Simulation summary

DFT (r2SCAN) gives a 2D slab of WSeTe (-2.4% biaxial strain in its plane) an ionisation energy of 4.9 eV. LAK predicts that a 2D slab of WMo2S4TeSe (+1.5% biaxial strain in its plane) (remark: doubtful) has an ionisation energy of 5.4 eV. DFT (PBE) gives CoCu2Al2 [R3m] (+1% biaxial strain in the (0001) plane) a strain perpendicular to the (0001) plane of -0.637 %. r²SCAN+D3(BJ) predicts that AsCl3 (arsenic trichloride) [R-3] (at 1 GPa) has a calculated min. direct gap of 3.952 eV. PET-OMat-S (machine-learned potential) predicts that Zr5CN4 [I4/m] (remark: without LO-TO splitting) has a top zone-centre optical mode of 561 cm-1. DFT (r2SCAN) predicts that Bi2RuFeO6 [R3] (remark: doubtful: it includes the strain energy of another functional's geometry) has a formation energy of -1.3 eV atom⁻¹. DFT (PBE) gives Lu2ScGa9 [P-3m1] a formation energy of -0.5 eV atom⁻¹. DFT (PBEsol) gives La2TiBiO6 [R3] (at 4 GPa) a change in cell volume of -7.927 %. DFT (PBE) gives NiCu4 [C2/m] (-3% biaxial strain in the (001) plane) a unit-cell edge length a of 8.196 Å, a b of 2.474 Å, a c of 6.303 Å, a mass per unit volume of 9.113 g/cm^3, a mean distance to the closest neighbouring atom of 2.465 Å and a shortest center-to-vertex distance in the Ni coordination polyhedron of 2.474 Å. PET-OMAD-S (machine-learned potential) predicts that InGaAsSb [I-4m2] has a configurational energy (Pmm2 ordering taken as zero) of 4.233 meV/atom. DFT (r2SCAN) predicts that Ni2PdIn3 [Cmmm] (at 12 GPa) has a DOS near E_F (about ±0.2 eV) of 0.425 states/eV per atom. PET-OMat-S (machine-learned potential) predicts that GeSi7 [Amm2] has a G_Hill of 58.45 GPa, a VRH Young's modulus of 142.3 GPa, a polycrystalline Poisson's ratio ν (Hill average) of 0.217, an empirical Vickers hardness estimate of 8.826 GPa, a v_L (polycrystal) of 7.753 km s⁻¹ and a transverse wave speed c_T in a polycrystalline solid of 4.661 km s⁻¹.